Simulation summary

1. GaAlS₃ (space group C2/m, #12): DFT-PBE me* 0.17 m_e